Computed values

SrAuIn2 in Cmcm by r²SCAN (remark: metallic, and in good metals electrons carry most of the heat) => bulk over shear modulus 1.88, longitudinal sound speed 3.27 km/s, transverse sound speed 1.83 km/s, mean sound speed 2.03 km/s, Debye temperature 206 K, minimum lattice thermal conductivity 0.44 W/(m K)
Ni6Co3S8 in Imm2 by r²SCAN (remark: metallic, and in good metals electrons carry most of the heat) => bulk over shear modulus 2.18, longitudinal sound speed 5.30 km/s, transverse sound speed 2.83 km/s, mean sound speed 3.16 km/s, Debye temperature 386 K, minimum lattice thermal conductivity 1.0 W/(m K)
LiCaSi2 in Pnma by r²SCAN (remark: metallic, and in good metals electrons carry most of the heat) => bulk over shear modulus 1.32, longitudinal sound speed 6.92 km/s, transverse sound speed 4.25 km/s, mean sound speed 4.69 km/s, Debye temperature 514 K, minimum lattice thermal conductivity 1.2 W/(m K)
ErAlGe in Cmcm by r²SCAN (remark: metallic, and in good metals electrons carry most of the heat) => bulk over shear modulus 1.44, longitudinal sound speed 4.85 km/s, transverse sound speed 2.91 km/s, mean sound speed 3.22 km/s, Debye temperature 355 K, minimum lattice thermal conductivity 0.81 W/(m K)
YSc6Zr in P-6m2 by r²SCAN (remark: metallic, and in good metals electrons carry most of the heat) => bulk over shear modulus 1.76, longitudinal sound speed 5.27 km/s, transverse sound speed 3.00 km/s, mean sound speed 3.34 km/s, Debye temperature 337 K, minimum lattice thermal conductivity 0.72 W/(m K)
La3Rh in Cmcm by r²SCAN (remark: metallic, and in good metals electrons carry most of the heat) => bulk over shear modulus 1.93, longitudinal sound speed 2.64 km/s, transverse sound speed 1.46 km/s, mean sound speed 1.63 km/s, Debye temperature 153 K, minimum lattice thermal conductivity 0.31 W/(m K)
MgAl2Te2Se2 in P1 by r2SCAN+rVV10 => bulk over shear modulus 1.89, longitudinal sound speed 3.84 km/s, transverse sound speed 2.14 km/s, mean sound speed 2.38 km/s, Debye temperature 232 K, minimum lattice thermal conductivity 0.48 W/(m K)
SrIr2As2 in I4/mmm by r²SCAN (remark: metallic, and in good metals electrons carry most of the heat) => bulk over shear modulus 3.28, longitudinal sound speed 3.68 km/s, transverse sound speed 1.71 km/s, mean sound speed 1.93 km/s, Debye temperature 211 K, minimum lattice thermal conductivity 0.53 W/(m K)
Pb2PdCl6 in P2_1/c by r2SCAN+rVV10 => bulk over shear modulus 2.55, longitudinal sound speed 2.99 km/s, transverse sound speed 1.52 km/s, mean sound speed 1.70 km/s, Debye temperature 173 K, minimum lattice thermal conductivity 0.39 W/(m K)
C10H14LiN5O3 in P-1 by r2SCAN+rVV10 => bulk over shear modulus 2.35, longitudinal sound speed 2.89 km/s, transverse sound speed 1.51 km/s, mean sound speed 1.69 km/s, Debye temperature 234 K, minimum lattice thermal conductivity 0.72 W/(m K)
HoAu in Cmcm by r²SCAN (remark: metallic, and in good metals electrons carry most of the heat) => bulk over shear modulus 5.44, longitudinal sound speed 3.01 km/s, transverse sound speed 1.16 km/s, mean sound speed 1.31 km/s, Debye temperature 137 K, minimum lattice thermal conductivity 0.36 W/(m K)
La5Mg4Cu4 in I4/m by r²SCAN (remark: metallic, and in good metals electrons carry most of the heat) => bulk over shear modulus 3.43, longitudinal sound speed 3.46 km/s, transverse sound speed 1.58 km/s, mean sound speed 1.78 km/s, Debye temperature 182 K, minimum lattice thermal conductivity 0.43 W/(m K)
La2Mg4PdCu in Amm2 by r²SCAN (remark: metallic, and in good metals electrons carry most of the heat) => bulk over shear modulus 1.97, longitudinal sound speed 4.29 km/s, transverse sound speed 2.36 km/s, mean sound speed 2.63 km/s, Debye temperature 273 K, minimum lattice thermal conductivity 0.61 W/(m K)
Mg3MnCo8 in R3m by r²SCAN (remark: metallic, and in good metals electrons carry most of the heat) => bulk over shear modulus 2.19, longitudinal sound speed 5.82 km/s, transverse sound speed 3.10 km/s, mean sound speed 3.46 km/s, Debye temperature 439 K, minimum lattice thermal conductivity 1.2 W/(m K)
Ni8In2P in P4/mmm by r²SCAN (remark: metallic, and in good metals electrons carry most of the heat) => bulk over shear modulus 2.42, longitudinal sound speed 5.62 km/s, transverse sound speed 2.90 km/s, mean sound speed 3.25 km/s, Debye temperature 419 K, minimum lattice thermal conductivity 1.2 W/(m K)
Sr2AlGe2 in C2/m by r²SCAN (remark: metallic, and in good metals electrons carry most of the heat) => bulk over shear modulus 1.63, longitudinal sound speed 4.17 km/s, transverse sound speed 2.43 km/s, mean sound speed 2.69 km/s, Debye temperature 267 K, minimum lattice thermal conductivity 0.56 W/(m K)
NbMnB3 in Cmcm by r²SCAN (remark: metallic, and in good metals electrons carry most of the heat) => bulk over shear modulus 1.19, longitudinal sound speed 9.04 km/s, transverse sound speed 5.69 km/s, mean sound speed 6.26 km/s, Debye temperature 897 K, minimum lattice thermal conductivity 2.6 W/(m K)
BaAu3Ga in P4/nmm by r²SCAN (remark: metallic, and in good metals electrons carry most of the heat) => bulk over shear modulus 3.16, longitudinal sound speed 3.02 km/s, transverse sound speed 1.43 km/s, mean sound speed 1.60 km/s, Debye temperature 166 K, minimum lattice thermal conductivity 0.40 W/(m K)
Hf2MnCo5B2 in P4/mbm by r²SCAN (remark: metallic, and in good metals electrons carry most of the heat) => bulk over shear modulus 1.60, longitudinal sound speed 6.08 km/s, transverse sound speed 3.55 km/s, mean sound speed 3.93 km/s, Debye temperature 521 K, minimum lattice thermal conductivity 1.5 W/(m K)
PdPtS2 in Pmmm by r²SCAN => bulk over shear modulus 4.43, longitudinal sound speed 4.49 km/s, transverse sound speed 1.87 km/s, mean sound speed 2.12 km/s, Debye temperature 237 K, minimum lattice thermal conductivity 0.65 W/(m K)
C6H4BO2Br in C2/c by r2SCAN+rVV10 => bulk over shear modulus 2.54, longitudinal sound speed 2.88 km/s, transverse sound speed 1.46 km/s, mean sound speed 1.64 km/s, Debye temperature 216 K, minimum lattice thermal conductivity 0.63 W/(m K)
Ca2TaN3 in Cmc2_1 by r²SCAN => bulk over shear modulus 2.34, longitudinal sound speed 5.38 km/s, transverse sound speed 2.80 km/s, mean sound speed 3.14 km/s, Debye temperature 369 K, minimum lattice thermal conductivity 0.95 W/(m K)
SrSnTeO6 in P-31c by r²SCAN => bulk over shear modulus 2.06, longitudinal sound speed 5.49 km/s, transverse sound speed 2.98 km/s, mean sound speed 3.32 km/s, Debye temperature 405 K, minimum lattice thermal conductivity 1.1 W/(m K)
β-zinc metaphosphate by r²SCAN => bulk over shear modulus 2.02, longitudinal sound speed 4.31 km/s, transverse sound speed 2.36 km/s, mean sound speed 2.63 km/s, Debye temperature 331 K, minimum lattice thermal conductivity 0.90 W/(m K)